Calculated properties

transition-state theory on r2SCAN+rVV10 run on a-SiO2 with a surface OH coverage of 4.1 per nm², reaction O-H* + Ru(EtCp)(dmpd) → O-Ru(EtCp)* + Hdmpd (Ru(EtCp)(dmpd) = (2,4-dimethylpentadienyl)(ethylcyclopentadienyl)ruthenium) at a full inhibitor layer of bis(dimethylamino)dimethylsilane (bound by SiMe2(NMe2)2 + H* → SiC4H12N* + C2H7N; 2.1 per nm²), 1.45 nm² cell, gas at 10 Pa (remark: not checked against measurements; one patch of a glass that a learned potential made; the slab has a lower form; with estimated vibrations) finished: log10 of the net rate per site in s⁻¹, ignoring competing reactions (150 °C) = -14.7, log10 of the net rate per site in s⁻¹, ignoring competing reactions (250 °C) = -10.9, log10 of the net rate per site in s⁻¹, ignoring competing reactions (350 °C) = -8.3
transition-state theory on optB88-vdW//r2SCAN+rVV10 run on amorphous Si3N4 with 4.3 NH2 and 4.3 NH per nm², reaction N-H* + SiH3(NSi2H6) → N-SiH2(NSi2H6)* + H2, 1.16 nm² cell, gas at 10 Pa (remark: r2SCAN+rVV10 missed its lab check on sticking probabilities; a lower path may exist; an unconfirmed saddle; its edge-sharing tetrahedra may be unusually reactive; one patch of a glass that a learned potential made; the slab has a lower form; with estimated vibrations) finished: log10 of the net rate per site in s⁻¹, ignoring competing reactions (150 °C) = -4.7, log10 of the net rate per site in s⁻¹, ignoring competing reactions (250 °C) = -4.1, log10 of the net rate per site in s⁻¹, ignoring competing reactions (350 °C) = -3.6, log10 of the net rate per site in s⁻¹, ignoring competing reactions (450 °C) = -3.3